HfMgO$_3$ [R3c] was studied in HSE06, of the electrons alone, at long wavelengths, where its linear birefringence equals 0.021 and its refractive index equals 1.915.